Simulation summary

compound, space group, method, net moment [μB per atom]
Sr2ZrVO6, P4/mmm, GGA-PBE, 0.10